DFT results

Crystal & Case & Functional & Remark & Result \\
\hline
interstitial C near the interface of nitrided SiO2 on the polar faces of 4H-SiC & 5.6 Å into the amorphous SiO2 from interface 1, the Si face, (0001), of 4H-SiC against nitrided SiO2, bonded to 1 O + 1 Si at charge +2, bonded to 1 O + 2 Si at charge -1, Fermi level at the VBM of 4H-SiC, against graphite & HISS & one site in one model; includes a wider rearrangement of the stack; not converged with the cell's size; not checked against measurements & defect formation energy E$_f$ for q = +2 4.64 eV \\
amorphous InGaZnO$_4$ with 6.9 OH groups/nm² & N atom (bonded to 2 C and In; accepting an H bond from O) of intact adsorbed In(NMe2)3, coverage 0.86 per nm² & r2SCAN ΔSCF on r2SCAN+rVV10 geometries & not checked against measurements; one small patch, and a learned potential made the glass; the surface is metastable, as it has a lower form & core-level N 1s binding-energy shift (relative to N bonded to 2 C and In in gaseous In(NMe2)3) 0.27 eV; initial-state part of the N 1s shift (relative to N bonded to 2 C and In in gaseous In(NMe2)3) 1.21 eV; final-state (screening) part of the N 1s shift (relative to N bonded to 2 C and In in gaseous In(NMe2)3) -0.94 eV \\
CH3I adsorbed on Si/Ti-terminated C54-TiSi2(131) (axes a < b < c) & - & rev-vdW-DF2 & this method missed its lab check on binding energies & harmonic Gibbs free energy of adsorption at 10 Pa and 200 °C 0.04 eV; harmonic Gibbs free energy of adsorption at 10 Pa and 300 °C 0.26 eV; harmonic Gibbs free energy of adsorption at 10 Pa and 400 °C 0.48 eV \\
ferroelectric o-phase (Pca21) Hf$_{0.5}$Zr$_{0.5}$O$_2$ (001) layer between two grounded Ti-terminated TiN (111) contacts & 8 cation planes thick, ordered alloy, rock-salt TiN strained to fit the film, abrupt single-domain model, polarization counted from cubic fluorite, with Y in place of all the outermost cations and 1/2 O removed for each outermost cation at its top interface, polarized toward the top interface, planes counted from the interface that the polarization points away from & r2SCAN+rVV10 & not checked against measurements & N(E$_F$) in cation plane 1 0.23 per eV per cation; N(E$_F$) in cation plane 2 0.013 per eV per cation; N(E$_F$) in cation plane 3 0.0019 per eV per cation; N(E$_F$) in cation plane 4 0.00022 per eV per cation; N(E$_F$) in cation plane 5 0.00039 per eV per cation; N(E$_F$) in cation plane 6 0.0035 per eV per cation \\